Formula & Symmetry & System & Method & Result & observed \\
\hline
BiTeS & C2/m & +2% biaxial strain in the (001) plane & rVV10 & theoretical VBM–CBM gap 0.0 eV & - \\
tetragonal ZrBaO$_{3}$ & I4/mcm & strained +4.5% in shear between [110] and [001] & DFT (PBEsol) & theoretical VBM–CBM gap 3.0 eV & unstrained ZrBaO3 (cubic perovskite, Pm-3m): band gap 5.3 eV \\
RuAgF6 & R-3 & -1.2% uniaxial strain along [0001] & DFT (PBEsol) & largest local magnetic moment (spin contribution) 1.972 Bohr magnetons; E(ε) − E(0) 0.140 meV/atom; uniaxial stress (tension positive) -0.203 GPa & - \\
trigonal NbSiC$_{2}$ & P3m1 & - & DFT (r2SCAN) & volume 12 Å^3/atom & - \\